When Hf6VSb2 (space group P-62m) is calculated with r2SCAN, the density of states within about 0.4 eV of the Fermi level is 0.725 states/eV per atom, the elastic constant C11 is 140.3 GPa, the elastic constant C12 is 152.8 GPa, the elastic constant C13 is 85.81 GPa, the elastic constant C33 is 160.0 GPa and the elastic constant C44 is 83.34 GPa.

When an Au atom occupying a Rh lattice site in Al3RhHf2 (space group R-3m, #166) (on 1 of 4 sublattice sites) is calculated with PBEsol, the density of states within about 0.4 eV of the Fermi level is 0.743 states/eV per atom.

We ran BEEF-vdW on a neutral Pd-on-La antisite defect (12-fold site) in Pd5La2Si2 (space group P4/mmm, #123) (calculated in a cell of 36 atoms) and found that its density of states within about 0.4 eV of the Fermi level is 0.532 states/eV per atom.

We ran vdW-DF-cx on IrLa4O7 (space group C2/m, #12) and found that its density of states within about 0.4 eV of the Fermi level is 0.237 states/eV per atom.

When a Ta atom occupying a W lattice site (next to 4 Ti and 10 W) in W7Ti2 (space group P-3m1, #164) (on 1 of 28 sublattice sites) is calculated with PBEsol, the density of states within about 0.4 eV of the Fermi level is 0.732 states/eV per atom.

We ran r2SCAN on a neutral Al-on-Ti antisite defect in AlMoTi2 (space group P4/mmm, #123) (calculated in a cell of 32 atoms) and found that its density of states within about 0.4 eV of the Fermi level is 0.672 states/eV per atom.

We ran PBEsol on a N atom occupying an O lattice site (4-fold site) in PdScLa2O6 (space group C2/m, #12) (on 1 of 18 sublattice sites) and found that its density of states within about 0.4 eV of the Fermi level is 0.273 states/eV per atom.

We ran PBEsol on Co8TiZr3Sc4 (space group Pm-3m, #221) (remark: doubtful) and found that its density of states within about 0.4 eV of the Fermi level is 0.861 states/eV per atom, its spin polarisation near the Fermi level is 1.33 % and its largest spin moment on one atom is 0.259 μB.